{"compound": "ScZr", "space_group": "P3m1", "system": "neutral Zr-on-Sc antisite (site 3 of 5), 40-atom cell, Sc-rich", "method": "PET-OMat-S (machine-learned potential)", "formation energy [eV]": -0.08}
{"compound": "Pt2Si3 (0001) surface", "space_group": "P63/mmc", "system": "film thickness 18.1 Å", "method": "PET-OMat-S (machine-learned potential)", "surface energy [J m-2]": 1.05}
{"compound": "monoclinic HfO2", "space_group": "P21/c", "system": "neutral O vacancy (3-fold site), 24-atom cell, Hf-rich", "method": "PBE", "formation energy [eV]": 1.13}
{"compound": "Li2ClBr", "space_group": "P4/mmm", "system": "neutral interstitial H (H_i), 32-atom supercell", "method": "HSE06@PBE", "calculated E_LUMO − E_HOMO [eV]": 3.329, "net spin magnetisation per cell [μB]": 1, "largest atomic spin magnetic moment [μB]": 0.218}
{"compound": "Al3SbP2", "space_group": "Cc", "system": "neutral P vacancy (V_P) (site 2 of 2), 36-atom cell, chemical potentials of the pure elements", "method": "PBE", "formation energy [eV]": 3.92}
{"compound": "Hf4C3N", "space_group": "Pm-3m", "system": "substitutional Ti on the Hf site (Ti_Hf) (next to 4 C and 2 N), on 1 of 16 sublattice sites", "method": "PBE", "mean density of states in a window of roughly ±0.4 eV centred on E_F [states/eV per atom]": 0.195}
{"compound": "Al2NP", "space_group": "R3m", "system": "neutral P-on-Al antisite (4-fold site), 28-atom cell", "method": "PBE", "remark": "doubtful", "net spin magnetisation per cell [μB]": 0.130, "largest atomic spin magnetic moment [μB]": 0.003}
{"compound": "HfSnS2Se2", "space_group": "Pm", "system": "sheet, 2 layers", "method": "LAK", "remark": "doubtful", "work function Φ [eV]": 6.00}